Simulation summary

When the formation of Ta(GeH₂CH₃)(CH₃)₂Cl₂ from Ta(CH₃)₃Cl₂ and GeH₂ via gas-phase insertion is calculated with ωB97X-D3(BJ), the ΔS‡ at 298 K and 1 bar, singlet, vs. separated reactants is -161.6 J/(mol K) and the ΔZPE‡ (singlet path, relative to separated reactants) is 10.5 kJ mol⁻¹. We ran ωB97X-D3(BJ) (ωB97X-V for some structures) on the gas-phase silylation Ni(dmap)2 + SiH2Cl2 → Ni(SiHCl2)(dmap) + Hdmap (Hdmap: 1-dimethylamino-2-propanol, dmap: 1-dimethylamino-2-propoxide) and found that its S(TS) − S(reactants) at 298 K and 1 bar, triplet path, step 1 of 2, reactants at infinite separation is -159.7 J/(mol K) and its ZPE contribution to the activation enthalpy ΔH‡ relative to separated reactants, triplet path, step 1 of 2 is -10.2 kJ mol⁻¹. When MoOCl₄ + In(CH₃)₃ → MoO(CH₃)Cl₃ + In(CH₃)₂Cl (gas-phase ligand exchange) is calculated with ωB97X-D3(BJ), the ΔS‡ at 298 K and 1 bar, singlet, vs. separated reactants is -199.1 J/(mol K) and the ΔZPE‡ (singlet path, relative to separated reactants) is 6.0 kJ mol⁻¹. We ran ωB97X-D3(BJ) on the gas-phase ligand exchange VOCl3 + Al(N(CH3)2)3 → VO(N(CH3)2)Cl2 + Al(N(CH3)2)2Cl and found that its relative entropy ΔS of the singlet TS in step 1 of 2 at 298 K and 1 bar (separated reactants as zero) is -210.0 J/(mol K) and its zero-point energy contribution to the transition-state enthalpy relative to the separated reactants (singlet pathway, step 1 of 2) is 9.9 kJ mol⁻¹. When the gas-phase reaction Ru(C2H5)Cp(CO)2 + Si(NH2)(OSiH3)3 → Ru(NHSi(OSiH3)3)Cp(CO)2 + C2H6 (second reactant: a molecular model of an amino group on oxide; surface modeled: silicon oxynitride) is calculated with ωB97X-D3(BJ), the relative entropy ΔS of the singlet TS in step 1 of 3 at 298 K and 1 bar (separated reactants as zero) is -221.8 J/(mol K) and the zero-point energy contribution to the transition-state enthalpy relative to the separated reactants (singlet pathway, step 1 of 3) is -9.6 kJ mol⁻¹. When the gas-phase addition Nb((CH₃)₃CN)(N(CH₃)₂)3 + BH₃ → NbH(BH₂NC(CH₃)₃)(N(CH₃)₂)3 is calculated with ωB97X-D3(BJ), the relative entropy ΔS of the singlet TS in step 2 of 2 at 298 K and 1 bar (separated reactants as zero) is -175.0 J/(mol K) and the zero-point energy contribution to the transition-state enthalpy relative to the separated reactants (singlet pathway, step 2 of 2) is 14.0 kJ mol⁻¹. When the gas-phase ligand exchange Rh(hfac)(CO)2 + AlCl3 → RhCl(CO)2 + Al(hfac)Cl2 (hfac: hexafluoroacetylacetonate) is calculated with ωB97X-D3(BJ), the relative entropy ΔS of the singlet TS in step 1 of 2 at 298 K and 1 bar (separated reactants as zero) is -187.5 J/(mol K) and the zero-point energy contribution to the transition-state enthalpy relative to the separated reactants (singlet pathway, step 1 of 2) is 2.1 kJ mol⁻¹. We ran ωB97X-D3(BJ) on IrCl(CO)₃ + Si₂H₆ → IrH(CO)₃ + SiH₃SiH₂Cl (gas-phase ligand exchange) and found that its relative entropy ΔS of the singlet TS in step 2 of 2 at 298 K and 1 bar (separated reactants as zero) is -169.9 J/(mol K) and its zero-point energy contribution to the transition-state enthalpy relative to the separated reactants (singlet pathway, step 2 of 2) is 5.4 kJ mol⁻¹. When the vapor-phase conversion of Pt(CH₃)₂(CO) into PtH(CH₃)₂Br(CO) via HBr oxidative addition is calculated with ωB97X-D3(BJ), the ΔS‡ at 298 K and 1 bar, singlet, vs. separated reactants is -148.1 J/(mol K) and the ΔZPE‡ (singlet path, relative to separated reactants) is 4.5 kJ mol⁻¹. We ran ωB97X-D3(BJ) on the gas-phase oxidative addition Rh(hfac)(CO) + HCl → RhH(hfac)Cl(CO) (hfac: hexafluoroacetylacetonate) and found that its relative entropy ΔS of the singlet TS in step 1 of 2 at 298 K and 1 bar (separated reactants as zero) is -138.2 J/(mol K) and its zero-point energy contribution to the transition-state enthalpy relative to the separated reactants (singlet pathway, step 1 of 2) is 2.4 kJ mol⁻¹. We ran ωB97X-D3(BJ) on TiBr₄ + TiCl₄ → TiBr₃Cl + TiBrCl₃ (gas-phase ligand exchange) and found that its relative entropy ΔS of the singlet TS in step 2 of 2 at 298 K and 1 bar (separated reactants as zero) is -160.1 J/(mol K) and its zero-point energy contribution to the transition-state enthalpy relative to the separated reactants (singlet pathway, step 2 of 2) is 1.4 kJ mol⁻¹. When Ti(CH₃)Cl₃ + Al(C₂H₅)₃ → Ti(C₂H₅)(CH₃)Cl₂ + Al(C₂H₅)₂Cl (gas-phase ligand exchange) is calculated with ωB97X-D3(BJ), the relative entropy ΔS of the singlet TS in step 1 of 2 at 298 K and 1 bar (separated reactants as zero) is -197.7 J/(mol K) and the zero-point energy contribution to the transition-state enthalpy relative to the separated reactants (singlet pathway, step 1 of 2) is 6.1 kJ mol⁻¹. When the vapor-phase conversion of RhCl(PF₃) into RhH(GeH₃)Cl(PF₃) via GeH₄ oxidative addition is calculated with ωB97X-D3(BJ), the S(TS) − S(reactants) at 298 K and 1 bar, triplet path, step 2 of 2, reactants at infinite separation is -128.1 J/(mol K) and the ZPE contribution to the activation enthalpy ΔH‡ relative to separated reactants, triplet path, step 2 of 2 is -2.4 kJ mol⁻¹. When the vapor-phase conversion of Ru(C₆H₆) into RuH(C₆H₆)(CH₃) via CH₄ oxidative addition is calculated with ωB97X-D3(BJ) (ωB97X-V for some structures) (remark: spin-contaminated), the relative entropy ΔS of the singlet TS in step 1 of 2 at 298 K and 1 bar (separated reactants as zero) is -103.9 J/(mol K) and the zero-point energy contribution to the transition-state enthalpy relative to the separated reactants (singlet pathway, step 1 of 2) is 1.5 kJ mol⁻¹. We ran ωB97X-D3(BJ) on ReF₆ + AlH₃ → ReHF₅ + AlH₂F (gas-phase ligand exchange) and found that its transition-state entropy at 298 K and 1 bar (relative to the separated reactants, doublet path, step 2 of 2) is -143.0 J/(mol K) and its zero-point contribution to the transition-state enthalpy (relative to the separated reactants, doublet path, step 2 of 2) is 17.1 kJ/mol. When the gas-phase oxygen transfer RhCl(PF3)2 + N2O → RhOCl(PF3)2 + N2 is calculated with ωB97X-D3(BJ), the transition-state entropy at 298 K and 1 bar (relative to the separated reactants, triplet path) is -130.0 J/(mol K) and the zero-point contribution to the transition-state enthalpy (relative to the separated reactants, triplet path) is -6.0 kJ/mol. When the protolysis reaction HfI₄(g) + (CH₃)₂NNH₂(g) → Hf(CH₃N(CH₃)NH)I3(g) + HI(g) is calculated with ωB97X-D3(BJ), the relative entropy ΔS of the singlet TS in step 2 of 2 at 298 K and 1 bar (separated reactants as zero) is -166.8 J/(mol K) and the zero-point energy contribution to the transition-state enthalpy relative to the separated reactants (singlet pathway, step 2 of 2) is -12.9 kJ mol⁻¹. We ran ωB97X-D3(BJ) on Ti(CH₃)Cl₃ + Zn(C₂H₅)₂ → Ti(C₂H₅)(CH₃)Cl₂ + Zn(C₂H₅)Cl (gas-phase ligand exchange) and found that its ΔS‡ at 298 K and 1 bar, singlet, vs. separated reactants is -199.1 J/(mol K) and its ΔZPE‡ (singlet path, relative to separated reactants) is 4.9 kJ mol⁻¹.